Computed values

Calculations on Zn3HgSeTeS2 (Pmm2, No. 25) with WC (remark: doubtful: it includes the strain energy of another functional's geometry) yield a mixing energy relative to HgZn3SeTe3 and HgZn3SeS3 in the Pmm2 structure of 19.01 meV per atom.